cubic rhodium (Rh) in Fm-3m, (110)[1-10] shear loading, all other σij = 0 by r2SCAN (remark: run without spin, though a magnetic state lies lower at the highest stress; past the first instability in r2SCAN) => interatomic distance of the Rh-Rh neighbours stretched most by the load at 17.5% strain in shear 2.832 Å, interatomic distance of the Rh-Rh neighbours stretched most by the load at 21% strain in shear 2.867 Å, interatomic distance of the Rh-Rh neighbours stretched most by the load at 22.5% strain in shear 2.883 Å, interatomic distance of the Rh-Rh neighbours stretched most by the load at 24.5% strain in shear 2.905 Å, interatomic distance of the Rh-Rh neighbours stretched most by the load at 28% strain in shear 2.952 Å